Simulation summary

PBEsol on r2SCAN+rVV10 geometries predicts that a Pca2_1 Hf₀.₅Zr₀.₅O₂ (001) slab in vacuum (6 cation layers) (polar axis c, Hf and Zr in alternate planes, with 1 × (O replaced by N on the positive face and H⁺ added on the negative face) per 26 Å² cell) (remark: not checked against measurements; sensitive to the arrangement of H) has an E_vac(P+ face) − E_vac(P− face) of 1.27 eV.